DFT results

non-crystalline HfO$_2$ with 6.7 surface OH groups per square nanometer, reaction O-H* + MoO2Cl2 → O-MoO2Cl* + HCl at a full inhibitor layer of butylphosphonic acid (bound by BuPO3H2 + OH* → PC4H10O3* + H2O; 3.3 per nm²), less one molecule per cell,, 1.19 nm² surface unit cell, gas-phase pressure of 10 Pa by transition-state theory on rev-vdW-DF2//r2SCAN+rVV10 (remark: not checked against measurements; one patch of a glass that a learned potential made; with estimated vibrations) => Arrhenius E$_a$ of the reaction from the adsorbed state at 400 °C 0.77 eV, log10 of the forward rate constant from the adsorbed state (s⁻¹) at 400 °C 7.4, log k$_b$ (base 10, backward reaction, s⁻¹) at 400 °C 10.8, log10 of the reaction probability per surface collision at 400 °C -5.0
zinc-blende GaAs (F-43m), As on Ga's site next to interstitial H, in its lowest form at each charge by r2SCAN => minimum eigenvalue of the elastic dipole tensor P(q = -1), electron chemical potential at the VBM (positive for a defect that expands the host) 6.2 eV, elastic dipole tensor, middle principal component, q = -1, E$_F$ at VBM, positive if the defect expands the lattice 6.2 eV, P$_1$ in the -1 charge state for E$_F$ = E$_v$ (elastic dipole principal values ordered P$_1$ ≥ P$_2$ ≥ P$_3$, positive for dilatation of the crystal) 7.4 eV
Pca2₁ ZrO$_2$ with 6.25% Ce on the cation sites, (111) thin film under +2% epitaxial strain, equal biaxial, one Zr$_{30}$Ce$_2$O$_{64}$ SQS supercell, single-domain, Cartesian 1 along the longest lattice vector of the polar cell, 3 along +P with fluorite as the zero of polarization by r2SCAN+rVV10 (remark: not checked against measurements) => piezoelectric stress coefficient e$_{33}$ -1.67 C/m2, piezoelectric stress coefficient e$_{31}$ -2.51 C/m2, piezoelectric stress coefficient e$_{32}$ -2.15 C/m2, piezoelectric stress coefficient e$_{15}$ -0.35 C/m2, piezoelectric stress coefficient e$_{24}$ 0.77 C/m2
P21/c Hf$_{0.5}$Zr$_{0.5}$O$_2$ with 6.25% of the cations replaced by Ti, epitaxial constraint: polar phase (111), biaxial strain -1%, orientation of lowest energy for this phase, 1 SQS, Hf$_{15}$Zr$_{15}$Ti$_2$O$_{64}$ by LDA (remark: not checked against measurements; the monoclinic phase is strongly distorted) => smallest of the three pseudocubic lattice parameters 4.996 Å, second-longest pseudocubic lattice parameter 5.108 Å, maximum pseudocubic lattice parameter 5.307 Å
amorphous InGaZnO$_4$ with a low mass density of 5.24 g cm⁻³, O atom (bonded to 1 In, 1 Ga and 1 Zn; 3.31 Å from the defect) at an O vacancy holding one H (charge +1; as H on metal; the missing O was bonded to 1 In, 1 Ga and 1 Zn; nearest metals Zn at 1.8 Å, In at 2.0 Å, Ga at 2.8 Å, Zn at 3.0 Å and Zn at 3.3 Å) by r2SCAN (remark: not checked against measurements; a learned potential made the glass; the structure isn't a minimum in HSE06; without the cell's charged background, about 0.2 eV higher per unit of positive charge; with the core hole its sign may differ) => initial-state O 1s core-level binding energy shift relative to the O average in the defect-free film -0.78 eV, O 1s binding energy shift without final-state effects, relative to the same atom in the absence of the defect -0.08 eV
reaction Mo(CH2CHCH2)Cp(CO)2* + O* → Mo(CH2CCH2)Cp(CO)2* + OH* on Mo(111) by rev-vdW-DF2 (remark: this method puts whole depositions too far uphill) => reaction energy for separately adsorbed reactants and products -0.85 eV
elementary step SiBr$_3$N(CH$_3$)$_2$* → N(CH$_3$)$_2$* + SiBr$_3$* over the Si termination of hexagonal MoSi$_2$(10$\bar{1}$1) by r2SCAN+rVV10//rev-vdW-DF2 (remark: the same calculation in rev-vdW-DF2 missed its lab check; a lower path, on which other bonds change too, may exist) => E$_a$ from the adsorbed reactant 1.53 eV, saddle-point energy with respect to the gaseous reactant 0.79 eV
zinc-blende SiGe (F-43m), S on Si's site, an ordered alloy, charge 0, atom: Si with 4 Ge at 2.39 to 2.41 Å, 3.9 Å from the defect by PBEsol ΔSCF on r2SCAN geometries (remark: such values missed their lab check; one k-point can split like atoms by about 0.3 eV; the frozen core may make Si's shifts 10 to 20% too large) => change in silicon 2p binding energy from its perfect-crystal value 0.08 eV
gas-phase electron-impact dissociative ionization e + SiCl(NH$_2$)$_2$ → SiCl(NH$_2$)⁺ + NH$_2$ + 2e by PBE0-D3(BJ)//ωB97X-D3(BJ) (remark: not checked against measurements) => 0 K thermochemical threshold energy 11.42 eV
beta-Si$_3$N$_4$ (P6$_3$/m), pair made of a phosphorus-on-silicon substitution and a vacant nitrogen site, charge -1, spin 1/2, on the N site with 3 Si at a mean 1.74 Å, about C1 symmetry, nucleus: Si with 3 N at 1.80 to 1.81 Å, 2.69 Å from the atom with the most spin by PBEsol on HSE06 geometries (remark: this charge is never the stable one; the isotropic part lacks core polarization) => ²⁹Si isotropic hf coupling (A$_{xx}$ + A$_{yy}$ + A$_{zz}$)/3 -405 MHz, anisotropic HF interaction constant b for ²⁹Si (defined by A∥ = a + 2b) -18.4 MHz
TiN (375) (Fm$\bar{3}$m), unreconstructed, vicinal to N-ended (111), lowest-energy edge termination in PBEsol at midway chemical potentials, whose least coordinated atom is N with 3 neighbours, with 1 fewer N atom per period than the crystal and its terraces would have by RPBE on rescaled PBEsol geometries (remark: not checked against measurements) => electron work function 4.60 eV; vs experiment: TiN (Fm-3m): work function = 3.9 eV (device electrode)
MgO, phosphorus interstitial, q = +3, defect density 1×10²⁰ cm⁻³, without phonon-carrier scattering by HSE06 (partly with r2SCAN force constants) + T-matrix and Boltzmann transport (remark: the same calculation in r2SCAN missed its lab check on dopants that give free carriers; the defect's scattering is probably a little low) => phonon thermal conductivity k$_{ph}$ at 300 K for a Casimir length of 20 nm 12.8 W/(m·K), phonon thermal conductivity k$_{ph}$ at 300 K for a Casimir length of 100 nm 17.9 W/(m·K), phonon thermal conductivity k$_{ph}$ at 300 K for a Casimir length of 1000 nm 23.4 W/(m·K)
Mg-Mo co-doped wurtzite AlN with 25% Mg and 8.33% Mo on the cation sites, zero pressure, one Al$_{32}$Mg$_{12}$Mo$_4$N$_{48}$ SQS by r2SCAN (remark: not checked against measurements) => a-axis length 3.208 Å, lattice constant c 5.048 Å
Ir(acac)3(ads) on Ir(111), acac: acetylacetonate by rev-vdW-DF2 (remark: this method missed its lab check) => adsorbate binding energy (negative = attractive) -2.22 eV, formation energy relative to Ir(s), CH$_4$(g), H$_2$O(g) and H$_2$(g) 15.06 eV
pre-reactive complex of MoO$_2$F$_2$ and HCHO in their gas-phase addition to form Mo(HCOO)(OH)F$_2$, singlet spin state by ωB97X-D3(BJ) => relative entropy at 298 K and 1 bar (vs. separated reactants) -145.1 J/(mol K), Mo–O distance for the extra bond between the two reactants 2.34 Å, Mayer bond order (MBO) of the additional Mo–O bond linking the reactants 0.27, total Hirshfeld charge of the reactant 1 fragment -0.21 e
SiH3CH3 adsorbed on Ni/Si-terminated NiSi(111) by optB88-vdW//rev-vdW-DF2 (remark: the same calculation in rev-vdW-DF2 missed its lab check) => adsorbate binding energy (negative = attractive) -0.42 eV, formation energy w.r.t. CH$_4$(g) + SiH$_4$(g) + H$_2$(g) -0.17 eV